Calculated properties

* LaMgPt₂Ga₂ (P3̄m1): r²SCAN ΔEf -1.0 eV atom⁻¹
* TlAtO₃ (R3m): HSE06 computed smallest valence-to-conduction band separation at the same k-point 2.46 eV, computed fundamental gap including spin–orbit effects 1.31 eV, computed direct gap Eg,dir with spin-orbit coupling included 1.31 eV
* Rb3(AsF6)F (P4/mbm): r²SCAN ΔEf -2.6 eV atom⁻¹
* Pt2Bi3Sb (P21): r2SCAN+rVV10 shortest Pt–Sb distance 2.68 angstrom, shortest Pt–Bi distance 2.76 angstrom